DFT results

formula, symmetry, case, theory, remark, result
Ge2 Hf1 Ta2, "P4/mbm, tetragonal", "(100) facet, d_slab = 3.5 Å", r²SCAN+SOC, -, work function 4.54 eV
Pd1 Te1, -, "(11-20)-oriented film, around 10 angstroms thick, outermost palladium swapped out for iron", PBEsol, doubtful, spin polarisation near the Fermi level -25.31 %
Al2 N6 Sc3 Y1, "Cm, monoclinic", -, r2SCAN, -, bulk modulus 206 GPa
Ge3 Mo2 Si5 V2, "Amm2, orthorhombic", "Zr_{V} defect (next to 3 Ge and 7 Si), site fraction 1/6", r²SCAN+rVV10, -, density of states within about 0.4 eV of the Fermi level 0.326 states/eV per atom
As1 Ni1 O4, "I41md, tetragonal", -, PBEsol, -, net magnetic moment 0.16 μB/atom
orthorhombic TlO4Cl, -, "(001) facet, d_slab = 11.2 Å", PBEsol, -, ionization energy 7.40 eV
C4 Hf1 Nb5, "P-1, triclinic", "neutral Va_{C} defect (next to 1 Hf and 5 Nb), pure-element reservoirs, 30-atom supercell", PET-OMAD-S (machine-learned potential), -, formation energy 2.39 eV
Hf1 Pt1 S6 Sn1, "P312, trigonal", "two-dimensional crystal, 2 layers thick", EV93, -, computed band gap 1.89 eV